Q: What does TM give for NiCo4WSi9 (R3m, no. 160)?
A: The N(E) within ~0.4 eV of E_F is 0.325 states/eV per atom.

Q: What does PBEsol+SOC give for SnPu3 (P4mm, no. 99)?
A: The N(E) within ~0.4 eV of E_F is 3.059 states/eV per atom, the largest on-site spin moment is 4.676 μ_B and the maximum absolute local orbital moment is 2.061 μ_B.

Task: estimate the PBEsol result for BaCoC2O6 (R-3m) (spins ferromagnetic).
Answer: N(E) within ~0.4 eV of E_F 0.329 states/eV per atom, spin polarization around the Fermi energy -99.87 % and largest on-site spin moment 2.537 μ_B

Task: estimate the r²SCAN+SOC result for Sn4CuAuPd2 (P-3m1, no. 164).
Answer: N(E) within ~0.4 eV of E_F 0.330 states/eV per atom